| Formula | Symmetry | System | Theory | Result |
|---|---|---|---|---|
| BiSbTe3 | P2/m, monoclinic | under 1 GPa | rVV10 | lowest optical phonon at the zone centre (negative if imaginary) 36.08 cm⁻¹ |
| CHf3N3Zr | P3m1, trigonal | - | PET-OMat-S (machine-learned potential) | lowest optical phonon at the zone centre (negative if imaginary) 80.47 cm⁻¹ |
| intermetallic Ca2Cu2In | Immm, orthorhombic | at the lattice parameters of Ba2Cu2In | PBEsol | lowest optical phonon at the zone centre (negative if imaginary) 68.46 cm⁻¹ |
| hexagonal-diamond Ge | - | ε_[1-100] = +2%, uniaxial | r2SCAN | lowest optical phonon at the zone centre (negative if imaginary) 56.38 cm⁻¹ |
| intermetallic Au2AgIn | I-4m2, tetragonal | - | PBEsol | lowest optical phonon at the zone centre (negative if imaginary) 70.41 cm⁻¹; resistivity from phonons at 300 K (in the basal plane) 7.407 μΩ cm; resistivity from phonons at 300 K (along c) 9.446 μΩ cm; electron-phonon coupling constant λ 0.377; electrons' mean free path at 300 K 13.31 nm |
| B2Ba3Hf3O12 | P-62m, hexagonal | - | r2SCAN | lowest optical phonon at the zone centre (negative if imaginary) 59.69 cm⁻¹; mean electronic relative permittivity 3.648; long-wavelength refractive index (mean over directions) 1.910; birefringence (extraordinary less ordinary index) 0.042 |
| AlIn3P3Sb | Pm, monoclinic | ε_[100] = -1.2%, uniaxial | PBEsol | lowest optical phonon at the zone centre (negative if imaginary) 42.58 cm⁻¹ |
| ZnGa6SnN8 | P-42m | - | PBEsol | lowest optical phonon at the zone centre (negative if imaginary) 123.4 cm⁻¹ |